Simulation summary

## reaction Ru(C2H5)Cp(CO)* → Ru(C2H5)(Cp)* + CO* on Ru(0001)
r2SCAN+rVV10//rev-vdW-DF2 results
remark: the same calculation in rev-vdW-DF2 missed its lab check
E_TS − E_IS, with the adsorbed reactant as initial state: 0.22 eV

## the gas-phase dissociative ionization e⁻ + Ag(PH3) → Ag⁺ + PH3 + 2 e⁻
r2SCAN-D4//ωB97X-D3(BJ) results
remark: not checked against measurements
thermodynamic threshold energy at 0 K: 8.11 eV

## clean (110) facet of W, reaction Ta(NMe2)5 → Ta(NMe2)4* + NMe2* (Ta(NMe2)5 = pentakis(dimethylamido)tantalum) at a full inhibitor layer of aniline (bound by aniline → C6H6N* + ½ H2; 2.0 per nm²), cell footprint 1.48 nm²
r2SCAN+rVV10 results
transition-state Ta–N distance (reacting atoms): 3.02 Å
transition-state N–W distance (reacting atoms): 2.35 Å

## amorphous HfO2 with 6.7 OH per 100 Å² of surface, H2 adsorbed on a full inhibitor layer of ethanol (bound by EtOH + OH* → C2H5O* + H2O; 5.9 per nm²), cell footprint 1.19 nm²
HSE06-D3(BJ)//r2SCAN+rVV10 results
remark: r2SCAN+rVV10 missed its lab check on layers' densities and losses; one patch of a glass that a learned potential made; the reference surface relaxed to a lower form
energy change on adsorption of the intact molecule (negative if bound): -0.14 eV

## the gas-phase abstraction NbI5 + H → NbI4 + HI
PBE0-D3(BJ)//ωB97X-D3(BJ) results
remark: the same calculation in ωB97M-V missed its lab check on transition metals' reaction enthalpies
298 K reaction enthalpy: -159.6 kJ mol⁻¹

## otherwise H-covered Si0.75Ge0.25(001)-2×1, strained to the lattice of Si (−1.0%), reaction Cl* + H* → HCl(g) (recombinative desorption) at the two atoms of one dimer (Si-Cl and Ge-H), 2.36 nm² cell
r2SCAN+rVV10 results
remark: one random arrangement of the alloy
change in zero-point energy on reaction to the separated products: -0.07 eV

## Si32P4O74 supercell representing PSG with Si/P = 8, reaction Si-O + HF → Si-F + H-O of one molecule with one Si-O bond, at one 1.63 Å bond picked for a low product, with the attacked Si bonded to 4 O, and the leaving O to 2 Si at an angle of 156° to the bond, with the molecule beside it, before it reacts
r2SCAN+rVV10 results
remark: the glass is a bond-switching model
Si(attacked)–O(leaving) distance: 1.67 Å
Si(attacked)–F(molecule) distance: 3.14 Å
F(molecule)–H(transferred) distance: 0.96 Å
distance d(O–H) between the leaving and transferred atoms: 1.65 Å

## low-density a-InGaZnO4 model with ρ = 5.53 g·cm⁻³, O atom (neighbours Ga at 1.85 Å (which has 4 O), Ga at 1.88 Å (4 O), Zn at 2.05 Å (5 O); 2.61 Å from the defect) at interstitial H (charge -1; as H on metal; nearest metals Ga at 1.7 Å, Ga at 2.0 Å, Zn at 2.9 Å, Ga at 2.9 Å and Ga at 3.4 Å)
DFT (r2SCAN) results
remark: such values missed their lab check; a learned potential made the glass; usually not the lowest form at this charge; includes a lasting rearrangement of the glass
¹⁷O QCC (C_Q): 4.40 MHz
EFG asymmetry parameter η: 0.45

## gas-phase dissociation W(CO)4(CNMe) → W(CO)3(CNMe) + CO, CNMe: methyl isocyanide
ωB97M-V//ωB97X-D3(BJ) results
remark: not checked against measurements
ΔE_diss(0 K): 1.83 eV

## bare NiAl(110), Si atom (in Cl5Si2; bonded to 3 Cl and Si) of reacted Si2Cl6 (split into Cl5Si2 (on Ni) and Cl (on Al and Ni)), coverage 1.08 per nm²
RPBE ΔSCF on r2SCAN+rVV10 geometries results
remark: its lab check passed, but had no case like this; other products may be lower
silicon 2p3/2 electron binding energy below the Fermi level after calibration against a single experimental peak: 102.09 eV

## single gas-phase pair of neutral Mn atoms, most stable electronic state found
scalar-relativistic r2SCAN results
energy of the HOMO with the atoms 1.1 Å apart: -3.02 eV
energy of the HOMO with the atoms 1.2 Å apart: -2.81 eV
energy of the HOMO with the atoms 1.3 Å apart: -2.64 eV
energy of the HOMO with the atoms 1.4 Å apart: -2.91 eV
energy of the HOMO with the atoms 1.5 Å apart: -3.08 eV
energy of the HOMO with the atoms 1.6 Å apart: -2.81 eV

## Si, chromium–boron defect pair (Cr_{i}–B_{Si}), charge 0, spin 5/2, about C3v symmetry, nucleus: Si with 1 B at 2.16 Å, 3 Si at 2.37 to 2.46 Å and 1 Cr at 2.59 Å, 2.59 Å from the atom with the most spin, mean of 3 alike
DD-PBE0 on HSE06 geometries results
remark: the isotropic part lacks core polarization
isotropic HFCC of ²⁹Si: 4.27 MHz
²⁹Si anisotropic HFCC A_aniso (A∥ = A_iso + 2A_aniso): -1.68 MHz

## near-interface Si DB (three O back bonds) in nitrided SiO2 on Si(001), 5.8 Å into the amorphous SiO2 from interface 1, total charge 0, reaction: Si-H → bare Si + H on a nearby anion
HSE06 + transition-state theory with a kT/h prefactor results
remark: one path at one site in one model; this method missed its lab check
log10 k_f (k_f in s⁻¹, ZPE-corrected) at 125 °C: -31.9
log10 k_f (k_f in s⁻¹, ZPE-corrected) at 400 °C: -13.4
decadic logarithm of the ZPVE-corrected rate constant of the reverse reaction in s⁻¹ at 125 °C: -0.2
decadic logarithm of the ZPVE-corrected rate constant of the reverse reaction in s⁻¹ at 400 °C: 5.4

## orthorhombic Cu2GeSe3, r2SCAN-relaxed structure, a < c < b
LAK results
remark: its Fermi surface is small, so slight doping could change this greatly; it has a gap, or nearly one, in some functional, so may be no metal
specific Sharvin conductance, (111) plane: 0.0552 ×10¹⁵ S/m²

## Si_3≡Si• near SiO2 on Si0.75Ge0.25(001) strained to the Si lattice, distance from interface 2 into the Si0.75Ge0.25: 0.8 Å
HISS results
remark: one site in one model; shallow levels aren't counted
lowest-energy charge state with the Fermi level at the Si0.75Ge0.25 valence band edge: 0.00 e
lowest-energy charge state with the Fermi level at the Si0.75Ge0.25 CBM: -1 e

## AlN(0001), with NH2 on three in four of the top Al atoms and NH3 on the rest, carrying the product of N-H* + MoF6 → N-MoF5* + HF, H2 adsorbed, 1.00 nm² cell
transition-state theory on r2SCAN+rVV10 results
remark: not checked against measurements; the polar slab has an unscreened field; the precursor's own reaction is doubtful; the reference surface relaxed to a lower form
common logarithm of k_des in s⁻¹ for the molecularly adsorbed species leaving intact at 350 °C: 13.1
common logarithm of k_des in s⁻¹ for the molecularly adsorbed species leaving intact at 450 °C: 13.1

## α-PbO2-type TiO2 with 1 Pb for Ti and 1 O vacancy in 12 formula units, lowest arrangement found, stress-free
r2SCAN+rVV10 results
remark: this method missed its lab check; the rutile cell is partly reconstructed; the rutile cell can't hold a distortion that may lower it; the α-PbO2-type cell is partly reconstructed; these methods wrongly put other TiO2 phases below rutile; the α-PbO2-type cell's phonons weren't tested
E_rel (rutile reference): -56.2 meV per formula unit

## isolated neutral Li–K atom pair, most stable electronic state found
scalar-relativistic r2SCAN results
energy of the HOMO with the atoms 1.2 Å apart: -3.45 eV
energy of the HOMO with the atoms 1.3 Å apart: -3.41 eV
energy of the HOMO with the atoms 1.4 Å apart: -3.38 eV
energy of the HOMO with the atoms 1.5 Å apart: -3.35 eV
energy of the HOMO with the atoms 1.6 Å apart: -3.33 eV
energy of the HOMO with the atoms 1.8 Å apart: -3.27 eV

## otherwise H-passivated 4H-SiC(000-1) surface with bilayer-high steps, reaction SiCl4(g) → SiCl3* + Cl* (dissociative adsorption) at two neighbouring atoms of a step's edge (bare Si and bare Si), cell cross-section 2.62 nm² parallel to the surface
HSE06-D3(BJ)//r2SCAN+rVV10 results
remark: r2SCAN+rVV10 missed its lab check on barriers; a spin crossing wasn't calculated; a structure isn't fully relaxed; its electronic state is in doubt
E_TS relative to separated reactants: -0.14 eV

## gaseous Lu(OH)2, name: dihydroxolutetium
ωB97M-V//ωB97X-D3(BJ) results
Lu 6s character of the orbital vacated on vertical ionization: 74 %
Lu 5d character of the orbital vacated on vertical ionization: 8 %
fraction of the orbital vacated by vertical ionization not spanned by the occupied free-atom shells: 15 %
root-mean-square orbital radius r_rms of the electron removed by vertical ionization: 2.0 Å

## clean NiSi(010) with adsorbed Si2Cl6, face indexed in Pnma with b the shortest axis, molecular adsorption, coverage 0.89 nm⁻²
r2SCAN+rVV10 results
remark: the thin slab distorts; the surface is metastable, as it has a lower form; at best metastable, as a reacted form is lower in r2SCAN+rVV10
sum of the net atomic Bader charges over the adsorbate: -0.07 e
Δφ upon adsorption: -0.54 eV

## Zr-on-Cl defect in suspended monolayer β-ZrNCl
r2SCAN+rVV10 results
remark: depends on the cell's size; not checked against measurements
formation energy when neutral (from hcp Zr and Cl2 gas): 6.69 eV

## gaseous PH2(NHMe), name: (methylamino)phosphine
ωB97M-V without VV10//ωB97X-D3(BJ) results
dipole moment μ: 1.51 D

## MoCl5(ads) on β-Mo2N(001) (Mo/N-term.)
r2SCAN+rVV10//rev-vdW-DF2 results
remark: the same calculation in rev-vdW-DF2 missed its lab check on binding energies; may include the slab's own magnetism
harmonic-oscillator adsorption free energy at 10 Pa, 200 °C: -5.99 eV
harmonic-oscillator adsorption free energy at 10 Pa, 300 °C: -5.69 eV
harmonic-oscillator adsorption free energy at 10 Pa, 400 °C: -5.38 eV

## bare RuAl(110), Al atom (bonded to 3 N, and to 2 Ru and Al of the surface) of intact adsorbed Al(NMe2)3, coverage 1.00 per nm²
RPBE ΔSCF on r2SCAN+rVV10 geometries results
remark: its lab check passed, but had no case like this; its calibration, in a metal, may not carry over
aluminum 2p3/2 electron binding energy below the Fermi level after calibration against a single experimental peak: 73.34 eV

## the gas-phase ligand exchange Ni(CH2CHCH2)Cp + Si2H6 → NiHCp + CH2CHCH2SiH2SiH3
CCSD(T)//ωB97X-D3(BJ) results
remark: not checked against measurements; a large T1 diagnostic
298 K reaction enthalpy: 165.4 kJ mol⁻¹

## a-In–Ga–Zn–O with cation ratio In:Ga:Zn = 3:1:1, O atom (neighbours Ga at 1.84 Å (which has 5 O), In at 2.08 Å (6 O), In at 2.14 Å (6 O)), sample 1, generated by quenching, no defect introduced
LAK ΔSCF on r2SCAN geometries results
remark: not checked against measurements; a learned potential made the glass
oxygen 1s core-level binding energy minus its mean value in the film without defects: -0.26 eV

## Al(N(CH3)2)F2* on Al/Ir-terminated IrAl(110)
rev-vdW-DF2 results
minimum bond length from adsorbed-species aluminum to surface iridium: 2.47 Å
shortest Al_ads–Al_surf distance: 2.84 Å
minimum bond length from adsorbed-species nitrogen to surface aluminum: 2.02 Å
minimum bond length from adsorbed-species fluorine to surface aluminum: 1.91 Å
adsorbate Al–N bond length: 1.95 Å
adsorbate C–N bond length: 1.48 Å

## O-site F in an o-phase Hf0.5Zr0.5O2 capacitor with W(001) top and bottom electrodes, in Hf0.5Zr0.5O2 (orthorhombic), d = 9.0 Å from the outer electrode plane at interface 2, bonded neighbors 1 Hf + 2 Zr, 7.5x10^13 cm^-2
LAK results
remark: one site in one model
stable charge state for E_F at the electrode Fermi level: 1 e
Bader electron transfer from the defect to the electrode: 0.25
QTAIM atomic charge of F: -0.82 e

## zinc-blende BP (F-43m), Ni on B's site
hybrid DFT (HSE06) results
shortest Ni–P separation, defect charge +1: 2.07 Å
Δr(Ni) from the lattice site, q = +1: 0.26 Å
shortest Ni–P separation, defect charge 0: 2.09 Å
Δr(Ni) from the lattice site, q = 0: 0.18 Å
shortest Ni–P separation, defect charge -1: 2.09 Å
Δr(Ni) from the lattice site, q = -1: 0.16 Å

## amorphous SiO2 with 4.1 OH per nm², reaction O-H* + SiH3(NSi2H6) → O-SiH2(NSi2H6)* + H2, 1.45 nm² cell
r2SCAN+rVV10 results
remark: this method missed its lab check on barriers; one patch of a glass that a learned potential made; the slab has a lower form
activation energy E_a referenced to the adsorbed state: 1.39 eV
E_TS relative to the separated reactants: 0.70 eV

## the gas-phase dissociation Rh(SiH3)(CO)4⁻ → Rh(CO)4⁻ + SiH3
ωB97M-V//ωB97X-D3(BJ) results
remark: not checked against measurements; far from the other functionals
energy change on dissociation at 0 K: 1.03 eV